Calculated properties

Compound & Space group & System & Theory & Remark & Result & measured \\
\hline
wurtzite InP & P63mc & - & PBE & - & isotropic shear modulus μ (Hill approximation) 31.07 GPa; aggregate Young's modulus Y (VRH) 79.41 GPa; elastic tensor component C$_{11}$ 104.6 GPa; elastic tensor component C$_{12}$ 42.35 GPa; elastic tensor component C$_{13}$ 30.56 GPa & InP (F-43m): shear modulus 33 GPa; InP (zincblende, F-43m): Young's modulus 93.8 GPa (isotropic polycrystal average) \\
half-Heusler ScPtSb & - & - & r2SCAN & - & computed energy band gap 0.8 eV & - \\
cubic silver niobium oxide & - & at the lattice parameters of NaNbO$_3$ & r2SCAN & - & average nearest-neighbor distance 2.137 Å; avg. NN distance at the Ag site (12 neighbors) 2.791 Å & - \\
ordered Mg$_{0.4}$Hg$_{0.6}$Se$_{0.2}$Te$_{0.8}$ & Imm2 & at the lattice parameters of Cd$_2$Hg$_3$SeTe$_4$ & r2SCAN & - & computed minimum direct band gap 0.457 eV & - \\
Na$_2$HgO$_2$ & I4/mmm & - & WC & - & electron effective mass m* 0.55 m0 & - \\
macedonite (lead titanium oxide) & - & - & HSE06 & - & computed energy band gap 2.9 eV & - \\
orthorhombic tridymite (SiO2) & C2221 & - & HSE06+D3(BJ) & - & computed energy band gap 7.4 eV & SiO2 (quartz, P3121): band gap 9.0 eV (approximate) \\
Sc2GeSiO7 & Cm & at 8 GPa & PBE0 & - & computed energy band gap 7.4 eV & - \\
Rb$_2$CaH$_4$ & I4/mmm & -3% (110) biaxial strain & PBEsol & - & lowest zone-center optical phonon frequency (negative if imaginary) 55.76 cm^-1 & - \\
TiSnS$_4$ & P$\bar{3}$m1 & +1.6% (0001) biaxial strain, out-of-plane dimension fixed & GW (G₀W₀@PBE) & - & computed minimum direct band gap 1.530 eV & - \\
GeSb$_2$SeTe$_3$ & - & 2D slab, uniaxial Δa/a$_0$ = +0.5%, with a the shortest lattice vector & PBE & doubtful: the gap is so narrow that the bands may be inverted & electron effective mass m* 0.10 m0 & - \\
CdPb$_5$O$_6$ & - & 2D slab, +1% in-plane uniaxial strain perpendicular to the shortest lattice vector & revPBE & - & ionisation energy 4.2 eV & - \\
B2NP & R3m & - & SCAN & doubtful: it includes the strain energy of another functional's geometry & ΔE$_f$ -0.4 eV atom⁻¹ & - \\
Ba$_3$V$_3$C$_2$O$_{12}$ & P$\bar{6}$2m & - & r2SCAN & - & highest spin moment of any atom 1.640 Bohr magnetons & - \\
Cs$_2$LiLaI$_6$ & Fm$\bar{3}$m & - & PBEsol & without LO-TO splitting & highest-frequency Γ mode without LO–TO splitting 210 cm^-1 & - \\
ordered Zn$_{0.5}$Cd$_{0.5}$Ga$_{0.5}$Al$_{1.5}$O$_4$ & R3m & - & PBEsol & - & lowest zone-center optical phonon frequency (negative if imaginary) 148.3 cm^-1 & - \\
Ni3Ga4 & C2/m & +4.5% shear strain between [010] and [100] & PBEsol & - & DOS near E$_F$ (about ±0.2 eV) 0.460 states/eV per atom; ΔE vs. the undeformed cell 2.981 meV per atom; tangential stress 1.509 GPa & - \\
InS & - & sheet & revPBE+D3(BJ) & - & ionisation energy 6.4 eV & - \\
PbCdS$_2$ & P3m1 & at 2 GPa & PBE & - & computed minimum direct band gap 1.870 eV & - \\
Ba$_2$NbTiO$_6$ & P4/mmm & under +4.5% shear between [100] and [001] & PBEsol & - & lowest zone-center optical phonon frequency (negative if imaginary) 92.17 cm^-1 & - \\
ordered CdSe$_{0.6}$Te$_{0.4}$ & Imm2 & - & PBE & - & unit-cell edge length a 4.506 Å; unit-cell parameter b 22.55 Å; cell length c 6.348 Å; density ρ 5.428 g/cm3; average nearest-neighbor distance 2.719 Å; shortest Se nearest-neighbour distance 2.682 Å & - \\
Ti5AlSiC3 & R3m & on the lattice of Hf5AlSiC3 & PBEsol & - & DOS near E$_F$ (about ±0.2 eV) 0.398 states/eV per atom & - \\
Ir2Pd & I4/mmm & -4.5% uniaxial strain along [001] & PBE & - & average transverse strain 1.586 % & - \\
chromium monophosphide & P6$_3$/mmc & starting prototype: NiAs & PBEsol & - & compression modulus 216 GPa & - \\